Compound & Symmetry & Functional & Js [T] & Degree of spin polarisation at the Fermi energy [%] \\
\hline
Sc6Si2C & Fm-3m & r²SCAN & 0.12 & 2 \\